First-principles data

formula & symmetry & functional & remark & result \\
\hline
LiMn$_2$P$_3$O$_{10}$ & P2$_1$/m, No. 11 & r2SCAN+U & without scattering by spins & κ$_L$ along a at 300 K (BTE, r2SCAN+U) 2.85 W m-1 K-1; lattice contribution to the thermal conductivity along b at 300 K (Peierls–Boltzmann equation, r2SCAN with a Hubbard U correction) 2.58 W m-1 K-1; c-axis lattice thermal conductivity at 300 K from the Boltzmann transport equation with r2SCAN+U 3.75 W m-1 K-1; largest principal value of the r2SCAN+U BTE lattice thermal conductivity tensor at 300 K 3.75 W m-1 K-1; average κ$_L$ at 300 K without isotope scattering (r2SCAN+U, phonon BTE) 3.06 W m-1 K-1 \\
double perovskite LiLa$_2$OsO$_6$ & - & r²SCAN & - & G-modulus 57 GPa; Young's modulus E 146 GPa \\
Pr$_2$NiZrO$_6$ & P2$_1$/c, No. 14 & r2SCAN+U & - & enthalpy of formation -3.2 eV per atom \\
β-V2N & P-31m & GGA-PBEsol & - & electrical resistivity of a square nanowire 8 nm wide at 300 K 32.8 μΩ-cm \\